DFT results

- CdZnSSe [R3m]: DFT-PBE (remark: doubtful: it includes the strain energy of another functional's geometry) E_f -0.68 eV atom⁻¹